DFT (r2SCAN) predicts that an In atom (bonded to 4 O; to 5 O without the defect; 3.96 Å from the defect) at interstitial H (charge +1; as a hydroxyl; nearest metals In at 2.6 Å, In at 2.6 Å, Zn at 2.7 Å, In at 2.8 Å and In at 3.3 Å) in amorphous 10:1:1 indium-gallium-zinc oxide (remark: not checked against measurements; a learned potential made the glass; without the cell's charged background, about 0.2 eV higher per unit of positive charge; with the core hole its sign may differ) has an initial-state ΔBE(In 1s) vs. the In mean in the defect-free film of 0.31 eV and a change in the atom's initial-state In 1s binding energy on introducing the defect of 0.33 eV.
DFT (r2SCAN) predicts that an In atom (bonded to 6 O; 3.38 Å from the defect) at an O vacancy (charge +2; the missing O was bonded to 2 In and 1 Ga; nearest metals In at 2.0 Å, In at 2.3 Å, Ga at 2.5 Å, In at 3.1 Å and In at 3.4 Å) in amorphous 2:1:1 indium-gallium-zinc oxide (remark: not checked against measurements; a learned potential made the glass; includes a lasting rearrangement of the glass; without the cell's charged background, about 0.2 eV higher per unit of positive charge; with the core hole its sign may differ) has an initial-state ΔBE(In 1s) vs. the In mean in the defect-free film of 0.14 eV and a change in the atom's initial-state In 1s binding energy on introducing the defect of -0.11 eV.
DFT (r2SCAN) gives an In atom (bonded to 5 O; 3.33 Å from the defect) at interstitial H (charge -1; as H on metal; nearest metals Zn at 1.6 Å, Ga at 1.8 Å, In at 3.1 Å, In at 3.3 Å and In at 3.3 Å) in amorphous 3:1:1 indium-gallium-zinc oxide (remark: not checked against measurements; a learned potential made the glass; usually not the lowest form at this charge; without the cell's charged background, about 0.2 eV higher per unit of positive charge; with the core hole its sign may differ) an initial-state ΔBE(In 1s) vs. the In mean in the defect-free film of 0.19 eV and a change in the atom's initial-state In 1s binding energy on introducing the defect of 0.13 eV.
DFT (r2SCAN) gives an In atom (bonded to 6 O; 3.89 Å from the defect) at interstitial H (charge +1; as a hydroxyl; nearest metals Zn at 2.5 Å, Zn at 2.5 Å, Zn at 2.6 Å, In at 2.7 Å and In at 3.2 Å) in amorphous 2:1:3 indium-gallium-zinc oxide (remark: not checked against measurements; a learned potential made the glass; includes a lasting rearrangement of the glass; without the cell's charged background, about 0.2 eV higher per unit of positive charge; with the core hole its sign may differ) an initial-state ΔBE(In 1s) vs. the In mean in the defect-free film of 0.38 eV and a change in the atom's initial-state In 1s binding energy on introducing the defect of 0.21 eV.